Simulation summary

formula  case  functional  remark  result
methylated amorphous SiO2 as a model for SiOCH, with 2.8 Si–CH3 nm⁻² and 1.4 OH nm⁻²  reaction O-H* + Al(iBu)3 → O-Al(iBu)2* + isobutane (Al(iBu)3 = triisobutylaluminium) at a full inhibitor layer of (dimethylamino)trimethylsilane (bound by SiMe3(NMe2) + H* → SiC3H9* + C2H7N; 0.7 per nm²), 1.45 nm² supercell, gas pressure 10 Pa  transition-state theory on ωB97M-V//r2SCAN+rVV10  not checked against measurements; one patch of a glass that a learned potential made; the slab may have a lower form; with estimated vibrations  base-10 logarithm of the per-site net rate in s⁻¹ at 150 °C, assuming no competing reactions -11.2; base-10 logarithm of the per-site net rate in s⁻¹ at 250 °C, assuming no competing reactions -9.8; base-10 logarithm of the per-site net rate in s⁻¹ at 350 °C, assuming no competing reactions -8.8
clean (100)-oriented TiN surface  reaction Ru(EtCp)2 → C14H17Ru* + H* (by C-H scission, on the surface's metal atoms; Ru(EtCp)2 = bis(ethylcyclopentadienyl)ruthenium) at a full inhibitor layer of (dimethylamino)dimethyl(octyl)silane (bound by SiMe2(nOct)(NMe2) → SiC12H28N* + ½ H2; 1.1 per nm²), less one molecule per cell,, A = 1.78 nm² per cell  rev-vdW-DF2//r2SCAN+rVV10  not checked against measurements; its electronic state is in doubt  E_TS relative to the separated reactants 0.52 eV; energy barrier with respect to the adsorbed state 1.61 eV; ΔE_TS, inhibited minus uninhibited surface, each at its best site 0.03 eV